{"formula": "(100)-oriented Ta₇Nb surface", "sg": "I4/mmm", "case": "thickness t = 9.3 Å", "xc": "vdW-DF2", "remark": "doubtful", "D(E) averaged from about 0.2 eV below to about 0.2 eV above EF [states/eV per atom]": 1.377}
{"formula": "(111)-oriented AuCu3-type YPd₃ surface", "case": "thickness t = 4.7 Å", "xc": "MS1", "D(E) averaged from about 0.2 eV below to about 0.2 eV above EF [states/eV per atom]": 0.543}
{"formula": "(001)-oriented CrRh₂ surface", "sg": "I4₁/amd", "case": "thickness t = 22.6 Å", "xc": "vdW-DF", "D(E) averaged from about 0.2 eV below to about 0.2 eV above EF [states/eV per atom]": 1.033, "DOS spin polarization near EF [%]": 38.82, "maximum local spin moment [Bohr magnetons]": 3.050}
{"formula": "Mg2Ga", "sg": "P-62m", "case": "(10-10) surface, 20.1 Å film", "xc": "r2SCAN+SOC", "D(E) averaged from about 0.2 eV below to about 0.2 eV above EF [states/eV per atom]": 0.289}
{"formula": "RhZn", "case": "(110) surface slab, approximately 10 Å thick", "xc": "DFT-HSE06", "D(E) averaged from about 0.2 eV below to about 0.2 eV above EF [states/eV per atom]": 0.380}
{"formula": "TiVSnS₆", "sg": "R3", "case": "atomically thin sheet, 1L nanosheet", "xc": "r2SCAN+rVV10", "D(E) averaged from about 0.2 eV below to about 0.2 eV above EF [states/eV per atom]": 0.318}
{"formula": "CaBSi", "sg": "P-6m2", "xc": "HISS", "D(E) averaged from about 0.2 eV below to about 0.2 eV above EF [states/eV per atom]": 0.250, "mean Fermi velocity ⟨vF⟩ [10⁵ m/s]": 7.547}
{"formula": "(001)-oriented Au₃CuIn surface", "sg": "P2₁/c", "case": "thickness t = 16.6 Å", "xc": "DFT-HSE06", "remark": "doubtful", "D(E) averaged from about 0.2 eV below to about 0.2 eV above EF [states/eV per atom]": 0.226}